DFT results

| formula | case | method | remark | Gibbs energy of the reactant complex relative to the separated reactants (25 °C) [kJ/mol] | Gibbs energy of the first transition state relative to the separated reactants (Si-F forms and 2 H transfers, 25 °C) [kJ/mol] | Gibbs energy of the intermediate relative to the separated reactants (adduct, 25 °C) [kJ/mol] | Gibbs energy of the product complex relative to the separated reactants (25 °C) [kJ/mol] |
|---|---|---|---|---|---|---|---|
| aqueous cleavage of the Si-N bond of Si(SiH3)3-NHSiH3 (a cluster model of silicon-rich nitride) by HF with H3O⁺ | 3 extra explicit H2O, [preassociated etchant] = 1 M, associative mechanism | ωB97M-V/C-PCM//B3LYP-D4 | this method missed its lab check | 9.2 | 11.1 | -1.6 | -51.3 |